Calculated properties

With TASK, we obtain for a sheet of YHBrI (R3m) (1 layer) a calculated smallest valence-to-conduction band gap at the same k-point of 4.513 eV.
With HSE06 hybrid DFT, we obtain for a (010)-oriented surface of KCN (potassium cyanide) (Cc, No. 9) (6.5 Å slab) a calculated smallest valence-to-conduction band gap at the same k-point of 6.416 eV.